When the (010) surface of ScSeS (space group P-1) (9.6 Å film) is calculated with DFT (PBEsol), the ionization energy is 5.63 eV.